Computed values

Q: What does r2SCAN with spin-orbit coupling give for SnHg3Ru in R-3m?
A: The E_inv (r2SCAN, negative for inverted bands) is 1.09 eV.

Q: What does r2SCAN with spin-orbit coupling give for CdInBiTe in Cmmm?
A: The E_inv (r2SCAN, negative for inverted bands) is -0.12 eV.